Simulation summary

We ran r2SCAN on the (121) surface of CdGaAlSiAs4 (I-4) and found that its surface energy is 0.77 J/m².